* Ge dangling bond (backed by two Ge and one O) with P in place of the Ge near the interface of HfO2 on Ge(001), 0.3 Å inside the Ge from interface 2, where its bottom (001) surface meets HfO2: DFT (r2SCAN) (remark: one site in one model; shallow levels aren't counted) stable charge across the gap of Ge 0.00 e
* bare Ru(0001) surface relative to amorphous HfO2 with 6.7 OH nm⁻², initial uptake of HfI4 with no inhibitor, under 10 Pa of precursor: transition-state theory on rev-vdW-DF2//r2SCAN+rVV10 (no better than guessing on published processes) (remark: this method missed its lab check on sticking probabilities; first steps on ideal surfaces, not a film's selectivity; one patch of a glass that a learned potential made; this approach missed its lab check on selectivity; uptake on HfO2 may be too high; uptake on Ru(0001) may be too high) log10 of the uptake rate on Ru(0001) over that on HfO2 (150 °C) 0.0, log10 of the uptake rate on Ru(0001) over that on HfO2 (250 °C) 0.0, log10 of the uptake rate on Ru(0001) over that on HfO2 (350 °C) 0.0
* gas-phase reaction e + Ni(CO)3(NH3) → CO⁺ + Ni(CO)2(NH3) + 2e: ωB97M-V//ωB97X-D3(BJ) (remark: not checked against measurements) thermochemical threshold energy at 0 K 15.15 eV
* the reactant complex of the gas-phase protolysis MoCl5 + N2H4 → Mo(NH2NH)Cl4 + HCl, doublet: ωB97M-V//ωB97X-D3(BJ) (remark: not checked against measurements) enthalpy at 298 K relative to the separated reactants -119.3 kJ/mol
* clean (100)-oriented TiN surface, bis(ethylbenzene)molybdenum adsorbed on a full inhibitor layer of butanethiol (bound by BuSH → C4H9S* + ½ H2; 5.6 per nm²), surface cell area 1.78 nm², p = 10 Pa: transition-state theory on optB88-vdW//r2SCAN+rVV10 (remark: not checked against measurements; a structure isn't fully relaxed; its electronic state is in doubt; the reference layer relaxed to a lower form; with estimated vibrations) log10 of the equilibrium fractional coverage by the intact molecule, ignoring reactions (250 °C) -7.6
* LiPtGa2 (space group Fm-3m): LAK (remark: not checked against measurements) ballistic conductance per area (across the (001) plane) 0.734 ×10¹⁵ S/m², ballistic conductance per area (across the (110) plane) 0.718 ×10¹⁵ S/m², ballistic conductance per area (across the (111) plane) 0.754 ×10¹⁵ S/m², ballistic conductance per area (mean over all planes) 0.735 ×10¹⁵ S/m²
* ScPtSi (space group Pnma), after r2SCAN structural relaxation, unit cell with b < a < c: LAK product ρλ of resistivity and mean free path (constant mean free path, along a) 25.7 ×10⁻¹⁶ Ω m², product ρλ of resistivity and mean free path (constant mean free path, along b) 10.2 ×10⁻¹⁶ Ω m², product ρλ of resistivity and mean free path (constant mean free path, along c) 33.6 ×10⁻¹⁶ Ω m², product ρλ of resistivity and mean free path (constant mean free path, from the conductivity's mean over directions) 18.0 ×10⁻¹⁶ Ω m²
* the reaction CH3C(CH2)CH3* → CH3C(CH2)CH2* + H* on Al/Ni-terminated NiAl(110): rev-vdW-DF2 C-H distance in the transition state (breaking bond) 1.93 Å, magnitude of the transition state's imaginary frequency (rigid slab) 131 cm-1, net Bader charge on the adsorbate in the transition state -0.58 e, zero-point correction to the forward barrier -0.18 eV
* α-aluminum(III) oxide (space group R-3c), Si on the Al site neighboring an O vacancy defect, charge +1, atom: Si with 5 O at 1.80 to 2.02 Å, part of the defect: DFT (r2SCAN) Bader charge of Si (ground state) 1.87 e
* a free-standing (111) film of 3 cation layers cut from polar orthorhombic (Pca21) HfO2, polar axis c, with 4 H2O taken up on each face and 1 × (H⁺ taken off on the positive face and H⁺ added on the negative face) per 45 Å² cell: HSE06 on r2SCAN+rVV10 geometries (remark: not checked against measurements; some molecules are loosely bound and turn easily; sensitive to the arrangement of H; the k-mesh can miss a band edge) ionisation energy (polarization's positive face) 6.95 eV, ionisation energy (polarization's negative face) 6.03 eV
* amorphous SiO2 with one OH group to six Si (modelled as Si36O75H6), one H2O molecule, at one cell's lowest site, centred 2.56 Å from the nearest atom of the undisturbed glass, closest contact O to H 1.72 Å, at rest: r2SCAN+rVV10 (remark: the glass is a bond-switching model) Bader charge of the molecule 0.01 e, longest bond length in the molecule 0.974 Å, largest displacement of an atom of the glass 1.04 Å, strain energy of the glass 0.18 eV
* α-cristobalite SiO2(101) with single silanols (one OH per surface Si) at 4.9 per nm², reaction Hf-O-H* + Sn(NMe2)4 → Hf-O-Sn(NMe2)3* + HNMe2 (next cycle's ligand exchange; following O-H* + HfCl4 → O-HfCl3* + HCl and then O-HfCl3* + H2O → O-HfCl2(OH)* + HCl and then O-HfCl2(OH)* + H2O → O-HfCl(OH)2* + HCl and then O-HfCl(OH)2* + H2O → O-Hf(OH)3* + HCl; the grafted Hf is bonded to one O and one OH of the surface), A = 1.63 nm² per surface cell: HSE06-D3(BJ)//r2SCAN+rVV10 (remark: not checked against measurements) adsorption energy before reaction (negative if bound) -1.49 eV, reaction energy (from the separated reactants to the separated products) -1.02 eV, reaction energy (from the separated reactants to the separated products, at the best site found) -1.38 eV, reaction energy (from the separated reactants to the adsorbed products, before desorption) -2.16 eV, desorption energy of the gaseous product 1.14 eV
* β-Si3N4(0001) with 6.0 NH2 and 6.0 NH per nm², reaction N-SiH2(NEt2)* + NH3 → N-SiH2(NH2)* + HNEt2 (co-reactant's ligand exchange; following N-H* + SiH2(NEt2)2 → N-SiH2(NEt2)* + HNEt2; the grafted Si is bonded to one NH of the surface), 1.50 nm² cell: transition-state theory on HSE06-D3(BJ)//r2SCAN+rVV10 (remark: r2SCAN+rVV10 missed its lab check on barriers) log10 of the rate of crossing the barrier in s⁻¹ (from the gas at 1 Torr, per free site, 100 °C) -13.3, log10 of the rate of crossing the barrier in s⁻¹ (from the gas at 1 Torr, per free site, 200 °C) -10.1, log10 of the rate of crossing the barrier in s⁻¹ (from the gas at 1 Torr, per free site, 300 °C) -8.0, log10 of the rate of crossing the barrier in s⁻¹ (from the gas at 1 Torr, per free site, 400 °C) -6.6, log10 of the rate constant of crossing the barrier in s⁻¹ (from the adsorbed state, 100 °C) -6.1, log10 of the rate constant of crossing the barrier in s⁻¹ (from the adsorbed state, 200 °C) -2.3
* rutile titanium(IV) oxide (space group P42/mnm), interstitial H, charge 0, spin 1/2, about C1 symmetry, nucleus: O with 3 Ti at 1.88 to 2.02 Å, 2.02 Å from the atom with the most spin: r2SCAN on HSE06 geometries net spin on the atom (in its Voronoi cell) 0.011 electrons
* Ca/Sn co-substituted wurtzite GaN with cation-site fractions of 16.7% Ca and 16.7% Sn, fully relaxed, single Ga32Ca8Sn8N48 SQS: hybrid DFT (HSE06) (remark: the same calculation in r2SCAN+rVV10 missed its lab check) optical permittivity perpendicular to c 5.47, optical permittivity along c 5.57
* polar orthorhombic (Pca21) Hf0.5Zr0.5O2 with La on 3.12% of the cation sites, Ga on 3.12% of the cation sites and compensating vacancies on 1.56% of the O sites, stress-free, one quasi-random Hf15Zr15LaGaO63 cell, lowest unconstrained path found for polarization reversal in 32 formula units: HSE06 on r2SCAN+rVV10 geometries (remark: the saddle is unconfirmed) computed band gap (at the transition state) 5.39 eV
* clean (0001) surface of ruthenium, reaction [C6H17N2Si]* + MoO2Cl2 → Cl* + [C6H17N2Si]MoO2Cl* at a full inhibitor layer of bis(dimethylamino)dimethylsilane (bound by SiMe2(NMe2)2 → SiC6H17N2* + ½ H2; 1.9 per nm²), A = 1.57 nm² per cell: rev-vdW-DF2//r2SCAN+rVV10 (remark: not checked against measurements; from a constrained structure, not a true saddle) transition-state energy (relative to the separated reactants) 0.24 eV
* gas-phase reaction Te(tBu)2 + HF → Te(tBu)F + isobutane: ωB97M(2)//PBE0-D3(BJ) (remark: not checked against measurements) reaction enthalpy at 298 K 1.1 kJ/mol
* amorphous In-Ga-Zn-O (In:Ga:Zn = 1:3:2), O atom (of those within 4 Å) whose 1s level changes most at an O vacancy (charge +2): LAK on r2SCAN geometries (remark: such values missed their lab check; a learned potential made the glass; some sites include a lasting rearrangement of the glass) size of the quadrupole coupling C_Q of ¹⁷O (mean over the 3 sites where it's bonded to 1 In and 2 Ga) 4.95 MHz, size of the quadrupole coupling C_Q of ¹⁷O (mean over the 3 sites where it's bonded to 1 In, 2 Ga and 1 Zn) 2.21 MHz
* gaseous SiCl(NH3)⁻, in loosely held pieces, anion of: amminechlorosilicon: ωB97M-V//ωB97X-D3(BJ) ground-state spin multiplicity 3
* gaseous GaMe3(OMe2), name: (dimethyl ether)trimethylgallium: B2GP-PLYP-D3(BJ)//ωB97X-D3(BJ) (remark: not checked against measurements; the ion is at best metastable) anion vertical detachment energy (the anion is in loosely held pieces) 0.70 eV
* a-InGaZnO4 cooled at a rate of 270 × 10¹² K/s, Ga atom (bonded to 4 O; to 5 O without the defect; 2.34 Å from the defect) at an O vacancy holding one H (charge -1; as H on metal; the missing O was bonded to 2 In and 2 Ga; nearest metals Ga at 1.8 Å, Ga at 2.3 Å, In at 2.5 Å, Zn at 3.4 Å and In at 3.5 Å): DFT (r2SCAN) (remark: not checked against measurements; a learned potential made the glass; the structure isn't a minimum in HSE06; it may ionize in a larger cell; metals trap two of the electrons, and in HSE06 such forms are almost never as stable as charge +1; includes a lasting rearrangement of the glass; without the cell's charged background, about 0.2 eV higher per unit of positive charge; with the core hole its sign may differ) initial-state Ga 1s binding-energy shift (relative to its element's mean in the defect-free film) 0.08 eV, initial-state Ga 1s binding-energy shift (relative to the same atom without the defect) -0.21 eV
* molybdenum hemicarbide (Mo2C) (space group Pbcn), vacancy-mediated migration of Ru, Mo-site substitution plus Mo vacancy, a < c < b cell convention: RPBE on r2SCAN geometries (remark: not checked against measurements) solute-vacancy binding energy (positive if they attract) 0.36 eV
* gaseous BBr3(PMe3)⁻, doublet, in loosely held pieces, anion of: tribromo(trimethylphosphine)boron: ωB97X-D3(BJ) shortest B-Br distance 1.968 Å, B-P distance 1.877 Å